DFT results

r²SCAN run on C interstitial near the SiO2/Si(001) interface (model 2), interface 1, 1.3 Å deep in Si, 3 bonded Si neighbours when charged +1, 3 when charged -2 (remark: one site in one model; shallow levels aren't counted) finished: most stable charge state over the full Si bandgap = 0.00 e
TASK run on regular Si-Si bond with an added S atom near the Si4O5N2/Si(001) interface, 0.1 Å into the a-Si4O5N2 from interface 2 (remark: one site in one model; shallow levels aren't counted; the passivant doesn't stay bonded at the defect; includes a wider rearrangement of the stack) finished: most stable charge state over the full Si bandgap = 0.00 e
r²SCAN run on a regular Si atom (as a self-trapping site) near the interface of HfO2/nitrided SiO2 on Si(001), 1.2 Å into the amorphous SiO2 from interface 2, the first interface of SiO2 with HfO2, at a site bonded to 4 O (remark: one site in one model; shallow levels aren't counted) finished: most stable charge state over the full Si bandgap = 0.00 e